[DFT (r2SCAN)] CuInSn [C2/m]: hyperbolic bandwidth = 0.00 eV, average imaginary part of the interband relative permittivity (800–2500 nm) = 81